Simulation summary

According to LDA, MgCd2Se3 [P3m1] (P3m1 order with 17% unlike pairs) (remark: doubtful: it includes the strain energy of another functional's geometry) has a configurational energy relative to the ordered P3m1 structure containing 33% unlike pairs of -0.370 meV per atom.
According to r2SCAN+SOC, MgHgZnTe3 [Cm] (remark: doubtful: it includes the strain energy of another functional's geometry) has a configurational energy relative to the ordered P3m1 structure containing 33% unlike pairs of 0.572 meV per atom.